HSE06 hybrid DFT gives a vacancy of O next to a vacancy of Y in cubic Y2O3 [Ia-3] (charge 0, spin 1/2, on the Y site with 6 O at a mean 2.28 Å, about C1 symmetry) (remark: this charge is never the stable one) a total spin population on the O atoms of 1.02 electrons and a total spin population on the Y atoms of -0.03 electrons.